Calculated properties

At the DFT (LDA) level, AgRbK2OI2 [I4mm] (remark: doubtful) shows a directionally averaged hole effective mass (harmonic mean) of 2.211 mₑ.

At the DFT-PBEsol level, hexagonal Ir6WTa [P-6m2] shows a bulk modulus K of 372 GPa.

At the rev-vdW-DF2 level, trigonal InBiAu2Cu [P3m1] (remark: doubtful: it includes the strain energy of another functional's geometry) shows a formation energy of 0.03 eV/atom.

According to HSE06+D3(BJ), trigonal WTaS3Te [P3m1] has a density of states N(E) averaged over approximately E_F ± 0.2 eV of 0.341 states/eV per atom.

According to DFT-r2SCAN, tetragonal Li2AgPS4 [I-42m] has an effective mass of electrons of 0.68 mₑ.

According to DFT-PBEsol, zinc-blende copper(I) iodide has a bulk modulus K of 51 GPa. When it is measured, the bulk modulus is 35.5 GPa.

According to DFT-PBEsol, InGa5ScN7 [R3m] has a V/N of 12.3 Å3/atom.

At the DFT-HSE06 level, orthorhombic MgZr3 [Pmmm] (remark: without LO-TO splitting) shows a maximum zone-center phonon frequency (no LO-TO splitting) of 239 cm-1.